First-principles data

compound; space group; method; distance to the next valence band [eV]
KNbPSe5; #12; r2SCAN+rVV10; 0.69
C2H9GeNO; #62; r2SCAN+rVV10; 0.00
Li3YBi2Se6; #12; r2SCAN meta-GGA; 0.51
K2CaGeCl6; #146; r2SCAN+rVV10; 1.27
CsNaPtBr6; #149; r2SCAN+rVV10; 0.00
SrSeO4; #63; r2SCAN meta-GGA; 0.00
Ga7BN8; #8; r2SCAN meta-GGA; 0.01
Cu3N; #221; r2SCAN meta-GGA; 0.00
Ba2SrAl2As4; C2/m; r2SCAN+rVV10; 0.29
Ho3CuSiS7; #173; r2SCAN meta-GGA; 0.00
C18H14BrNO2; #2; r2SCAN+rVV10; 0.03
ZnP; #61; r2SCAN meta-GGA; 0.00